crystal	system	method	remark	result
pristine W(110)	pentakis(dimethylamido)tantalum adsorbed on a full inhibitor layer of butanethiol (bound by BuSH → C4H9S* + ½ H2; 6.1 per nm²), less one molecule per cell,, supercell area of 1.48 nm²	transition-state theory on optB88-vdW//r2SCAN+rVV10	not checked against measurements; the reference layer relaxed to a lower form; with estimated vibrations	decadic logarithm of the molecular desorption rate constant in s⁻¹ at 150 °C 10.2; decadic logarithm of the molecular desorption rate constant in s⁻¹ at 250 °C 12.1
(111)-oriented TiN terminated by a full monolayer of NH instead of the next plane of nitrogen	tricarbonyl(trimethylenemethane)ruthenium adsorbed, supercell area of 0.93 nm²	transition-state theory on r2SCAN+rVV10	not checked against measurements	decadic logarithm of the molecular desorption rate constant in s⁻¹ at 150 °C 12.1